Computed values

At the r2SCAN meta-GGA level, In_Hg in Cu2HgSnSTe3 (space group Cm) (1 out of 4) shows a mean density of states in a window of roughly ±0.4 eV centred on EF of 0.197 states/eV per atom.
At the optPBE-vdW level, HfTaV2Ge2 (space group P4mm) shows a mean density of states in a window of roughly ±0.4 eV centred on EF of 0.502 states/eV per atom.
At the HSE06 hybrid DFT level, Ti4Co7Ge3Si3 (space group R3m) shows a mean density of states in a window of roughly ±0.4 eV centred on EF of 0.601 states/eV per atom.
According to r2SCAN meta-GGA, neutral v_Ga (10-fold site) in V5Ga3 (space group Fmmm) (32-atom supercell) has a mean density of states in a window of roughly ±0.4 eV centred on EF of 0.683 states/eV per atom.
According to DFT (PBEsol), neutral V_Ag (next to 2 Zn) in Ca2Ag5Zn2 (space group P4/mmm) (36-atom supercell) has a mean density of states in a window of roughly ±0.4 eV centred on EF of 0.396 states/eV per atom.
At the DFT (PBEsol) level, La substituting for Sr (14-fold site) in Ba2Sr3InGa5 (space group P-6m2) (1 in 12) shows a mean density of states in a window of roughly ±0.4 eV centred on EF of 0.583 states/eV per atom.
At the TASK level, Mg3Ag2Al7 (space group R-3m) shows a mean density of states in a window of roughly ±0.4 eV centred on EF of 0.280 states/eV per atom.
At the HSE06 hybrid DFT level, Zn_Ga in La2Ga2Sn (space group P4/mbm) (1 out of 12) shows a mean density of states in a window of roughly ±0.4 eV centred on EF of 0.455 states/eV per atom.
At the DFT (PBEsol) level, Ti4VN4 (space group I4/m) shows a mean density of states in a window of roughly ±0.4 eV centred on EF of 0.457 states/eV per atom.
According to BEEF-vdW, S_O (next to 2 Sc, 1 V and 1 Zn) in ScZnVO4 (space group Imma) (1 out of 16) (remark: doubtful: the cells may differ in a second way, such as a distortion that only some of them made, so their differences needn't come from the stated change) has a mean density of states in a window of roughly ±0.4 eV centred on EF of 0.319 states/eV per atom.
According to AM05, ordered LaNi2Ge0.5Si1.5 (space group P-4m2) has a mean density of states in a window of roughly ±0.4 eV centred on EF of 0.647 states/eV per atom.
At the r²SCAN+rVV10 level, neutral V_Zr (site 1 of 2) in Zr4TiZn (space group Cmmm) (36-atom supercell) shows a mean density of states in a window of roughly ±0.4 eV centred on EF of 1.216 states/eV per atom.